Simulation summary

With BEEF-vdW, on RPBE's structures, we obtain for the (11-22) surface of Bi1 Pd1 in P63/mmc, hexagonal (slab: large) a ΔE_ads of H* (DFT, BEEF-vdW) of 0.27 eV, a ΔE_CO* (BEEF-vdW) of -0.78 eV and a BEEF-vdW adsorption energy of H relative to that of CO of 1.05 eV.